DFT results

LaRh2As2 (C2/m); r2SCAN; average imaginary part of the interband relative permittivity (800–2500 nm): 23
Sc6PtSn2 (P-62m, hexagonal); r2SCAN; average imaginary part of the interband relative permittivity (800–2500 nm): 27
ScRh3Sn2 (P-3m1, trigonal); r2SCAN; average imaginary part of the interband relative permittivity (800–2500 nm): 19
ZrTiMoRh (P4mm, tetragonal); r2SCAN; average imaginary part of the interband relative permittivity (800–2500 nm): 53
Zr2Ir2Ge (C2/c, monoclinic); r2SCAN; average imaginary part of the interband relative permittivity (800–2500 nm): 43
Nb5Cu4Ge4 (I4/m, tetragonal); r2SCAN; average imaginary part of the interband relative permittivity (800–2500 nm): 38
Rb4Zn7As7 (Cmcm); r2SCAN+rVV10; average imaginary part of the interband relative permittivity (800–2500 nm): 1.2
HfAu4Ga (Cmmm); r2SCAN; average imaginary part of the interband relative permittivity (800–2500 nm): 29